Simulation summary

TiVMo2O6 in R3 by r2SCAN+U => O 2p orbital occupancy per atom 5.0, occupied O 2p band centre relative to the VBM -5.12 eV
MgInGaO4 in Imma by r²SCAN => size of the In NMR quadrupolar coupling C_Q 53.0 MHz, highest In NQR frequency 8.11 MHz, V_zz at the Ga nucleus -1.74 ×10²¹ V/m², η of the EFG at Ga 0.86, size of the Ga NMR quadrupolar coupling C_Q 7.18 MHz, highest Ga NQR frequency 4.00 MHz